aluminum (Al) (space group Fm-3m), (111) facet, d_slab = 11.6 Å
functional: LDA
work function: 4.28 eV
lab value: work function 4.24 eV (fcc, single crystal, (111) face)

CdI2-type ferrous bromide, freestanding sheet, 1L
functional: PBE
work function: 4.93 eV

Al2Cd(100) surface (space group I4/mmm), d_slab = 6.1 Å
functional: PBE
work function: 4.31 eV

β-tin(001) surface, d_slab = 12.9 Å
functional: PBE
work function: 4.18 eV
lab value: Sn (β, I41/amd): work function 4.5 eV (outgassed surface, photoelectric threshold)